Q: What does PBE give for Tl<sub>2</sub>Li<sub>4</sub>CSe [R-3m]?
A: The crystallographic density D<sub>x</sub> is 5.712 g/cm^3, the average nearest-neighbor distance is 2.584 Å, the cell parameter a is 3.989 Å, the cell parameter along the c axis is 33.38 Å and the average Li-site bond length (first coordination sphere) is 3.025 Å.

Q: What does PBE give for ordered PbZr<sub>0.5</sub>Ti<sub>0.5</sub>O<sub>3</sub> [P4/mmm]?
A: The crystallographic density D<sub>x</sub> is 7.903 g/cm^3, the average nearest-neighbor distance is 2.163 Å, the cell parameter a is 4.101 Å, the cell parameter along the c axis is 8.115 Å and the average distance from the Pb site to its 12 nearest neighbors is 2.890 Å.

Q: What does PBE give for CaFe4O8 [R-3m]?
A: The crystallographic density D<sub>x</sub> is 4.243 g/cm^3, the average nearest-neighbor distance is 1.954 Å, the cell parameter a is 5.624 Å, the cell parameter along the c axis is 16.78 Å and the average distance from the Fe site to its 6 nearest neighbors is 1.922 Å.

Q: What does PBEsol give for ordered InP<sub>0.25</sub>As<sub>0.75</sub> [Pc]?
A: The crystallographic density D<sub>x</sub> is 5.393 g/cm^3, the average nearest-neighbor distance is 2.592 Å, the cell parameter a is 7.397 Å, the unit-cell parameter b is 8.540 Å, the cell parameter along the c axis is 7.391 Å and the β angle of the conventional unit cell is 109.4 deg.

Task: estimate the PBE result for beta-AlLi (uniaxial strain ∥ [001]: +1%).
Answer: crystallographic density D<sub>x</sub> 1.752 g/cm^3, average nearest-neighbor distance 2.754 Å, shortest Li nearest-neighbour distance 2.754 Å, distance from Li to its farthest first-shell neighbor 2.754 Å and mean transverse strain ε<sub>trans</sub> -0.382 %
Experiment gives unstrained AlLi (δ, cubic, Fd-3m) a density of 1.725 g/cm³.

Q: What does r²SCAN give for ordered GaP<sub>0.4</sub>As<sub>0.4</sub>Sb<sub>0.2</sub> [Imm2]?
A: The crystallographic density D<sub>x</sub> is 4.958 g/cm^3, the average nearest-neighbor distance is 2.440 Å, the cell parameter a is 4.015 Å, the unit-cell parameter b is 4.016 Å, the cell parameter along the c axis is 28.34 Å and the average distance from the Ga site to its 4 nearest neighbors is 2.459 Å.

Q: What does PBE give for MnCdTe<sub>2</sub> [I-42d] (remark: not the ground state)?
A: The crystallographic density D<sub>x</sub> is 5.161 g/cm^3, the average nearest-neighbor distance is 2.775 Å, the cell parameter a is 6.474 Å, the cell parameter along the c axis is 12.97 Å and the d<sub>min</sub>(Cd–any atom) is 2.871 Å.

Task: estimate the r²SCAN result for Hg<sub>3</sub>Se<sub>2</sub>Te [P6<sub>3</sub>mc].
Answer: crystallographic density D<sub>x</sub> 7.755 g/cm^3, average nearest-neighbor distance 2.709 Å, cell parameter a 4.469 Å, cell parameter along the c axis 21.97 Å and average distance from the Hg site to its 4 nearest neighbors 2.742 Å

Task: estimate the PBEsol result for ZrSi<sub>3</sub>O<sub>8</sub> [P3].
Answer: crystallographic density D<sub>x</sub> 2.257 g/cm^3, average nearest-neighbor distance 1.647 Å, cell parameter a 5.306 Å, cell parameter along the c axis 9.157 Å and average distance from the Zr site to its 4 nearest neighbors 1.946 Å

Q: What does PBE give for cubic perovskite BaMoO3 [Pm-3m]?
A: The crystallographic density D<sub>x</sub> is 6.920 g/cm^3, the average nearest-neighbor distance is 2.204 Å, the cell parameter a is 4.072 Å and the average distance from the Mo site to its 6 nearest neighbors is 2.036 Å.
Experimentally, it has a density of 7.079 g/cm³ (perovskite type, X-ray cell volume) and a = 4.04 Å (perovskite type).

Task: estimate the PBE+D3(BJ) result for VHf3S4Se4 [P-3m1].
Answer: crystallographic density D<sub>x</sub> 6.574 g/cm^3, average nearest-neighbor distance 2.553 Å, cell parameter a 3.588 Å, cell parameter along the c axis 23.34 Å and average distance from the Hf site to its 6 nearest neighbors 2.574 Å

Q: What does PBE give for Na<sub>2</sub>TeO<sub>4</sub> [Fddd]?
A: The crystallographic density D<sub>x</sub> is 3.474 g/cm^3, the average nearest-neighbor distance is 1.991 Å, the cell parameter a is 6.483 Å, the unit-cell parameter b is 10.82 Å, the cell parameter along the c axis is 12.95 Å and the average distance from the Te site to its 4 nearest neighbors is 1.848 Å.
Experiment gives Na2TeO4 (orthorhombic, Pbcn) a density of 4.28 g/cm³ (measured density).